## tetragonal Rb2HgF4 in I4/mmm, tetragonal, under an applied pressure of 2 GPa
GLLB-SC results
electron effective mass m*: 0.73 m0